Calculated properties

| formula | space group | case | method | remark | result | expt. |
|---|---|---|---|---|---|---|
| Y2Zn2AsSbO2 | P4mm | - | r2SCAN meta-GGA | doubtful | mean lattice thermal conductivity at 300 K 3.551 W/(m K); lattice thermal conductivity along the c axis at 300 K 2.074 W/(m K); mean lattice thermal conductivity at 300 K with a single isotope of each element 3.564 W/(m K) | - |
| MgCdHg3Se5 | R3m | - | DFT (PBEsol) | doubtful | mean lattice thermal conductivity at 300 K 1.375 W/(m K); lattice thermal conductivity across the c axis at 300 K 1.673 W/(m K); lattice thermal conductivity along the c axis at 300 K 0.780 W/(m K); mean lattice thermal conductivity at 300 K with a single isotope of each element 1.389 W/(m K) | - |
| lithium peroxide | C2/m | -2.4% [010] uniaxial strain | r2SCAN meta-GGA | - | mean lattice thermal conductivity at 300 K 11.53 W/(m K); mean lattice thermal conductivity at 300 K with a single isotope of each element 11.63 W/(m K) | - |
| t-hafnium oxide | - | - | r2SCAN meta-GGA | doubtful: two programs disagree under PBEsol | mean lattice thermal conductivity at 300 K 4.289 W/(m K); lattice thermal conductivity across the c axis at 300 K 4.556 W/(m K); mean lattice thermal conductivity at 300 K with a single isotope of each element 4.292 W/(m K) | HfO2 (monoclinic, P21/c): thermal conductivity = 1.14 W/(m K); HfO2 (phase not stated): thermal conductivity = 1.7 W/(m K) (typical insulator ceramic) |
| zincblende lanthanum nitride | - | - | r2SCAN meta-GGA | - | mean lattice thermal conductivity at 300 K 35.25 W/(m K); mean lattice thermal conductivity at 300 K with a single isotope of each element 35.26 W/(m K) | - |
| Ga2PBi | I-42d | - | PET-OMAD-S (machine-learned potential) | - | mean lattice thermal conductivity at 300 K 7.952 W/(m K); lattice thermal conductivity across the c axis at 300 K 8.330 W/(m K); lattice thermal conductivity along the c axis at 300 K 7.195 W/(m K); mean lattice thermal conductivity at 300 K with a single isotope of each element 8.016 W/(m K) | - |
| TaIrSi | F-43m | (001) biaxial strain, ε = -0.75% | PET-MAD-S 1.6 (machine-learned potential) | - | mean lattice thermal conductivity at 300 K 60.14 W/(m K); lattice thermal conductivity across the c axis at 300 K 59.29 W/(m K); lattice thermal conductivity along the c axis at 300 K 61.82 W/(m K); mean lattice thermal conductivity at 300 K with a single isotope of each element 60.72 W/(m K) | - |
| delafossite YCuO2 | R-3m | (0001) biaxial strain, ε = +1.6% | DFT (PBEsol) | doubtful | mean lattice thermal conductivity at 300 K 16.44 W/(m K); lattice thermal conductivity along the c axis at 300 K 19.45 W/(m K); mean lattice thermal conductivity at 300 K with a single isotope of each element 16.67 W/(m K) | - |
| cubic perovskite rubidium zinc fluoride | - | - | r2SCAN meta-GGA | - | mean lattice thermal conductivity at 300 K 3.660 W/(m K); mean lattice thermal conductivity at 300 K with a single isotope of each element 3.686 W/(m K) | - |
| MgZn2O3 | P3m1 | at 10 GPa | PET-OMAD-S+D3(BJ) (machine-learned potential) | - | mean lattice thermal conductivity at 300 K 23.40 W/(m K); lattice thermal conductivity across the c axis at 300 K 26.45 W/(m K); lattice thermal conductivity along the c axis at 300 K 17.32 W/(m K); mean lattice thermal conductivity at 300 K with a single isotope of each element 24.73 W/(m K) | - |
| ordered Mg0.75Cd0.25S | P-43m | -1.5% [001] uniaxial strain | PET-OMAD-S (machine-learned potential) | - | mean lattice thermal conductivity at 300 K 8.421 W/(m K); lattice thermal conductivity across the c axis at 300 K 8.409 W/(m K); lattice thermal conductivity along the c axis at 300 K 8.447 W/(m K); mean lattice thermal conductivity at 300 K with a single isotope of each element 8.644 W/(m K) | - |
| kesterite copper zinc silicon sulfide | I-4 | - | PET-OMAD-S (machine-learned potential) | - | mean lattice thermal conductivity at 300 K 7.662 W/(m K); lattice thermal conductivity across the c axis at 300 K 7.652 W/(m K); lattice thermal conductivity along the c axis at 300 K 7.684 W/(m K); mean lattice thermal conductivity at 300 K with a single isotope of each element 7.734 W/(m K) | - |